Calculated properties

Calculations on C₂₇H₂₀OSe₂ (space group P-1, No. 2) with r2SCAN+D3(BJ) (remark: doubtful: the cell isn't fully relaxed) yield a formation energy of -0.03 eV per atom.
With DFT (LDA), we obtain for TaTe2 (space group P63/mmc) (remark: doubtful: it includes the strain energy of another functional's geometry) a formation energy of -0.33 eV per atom.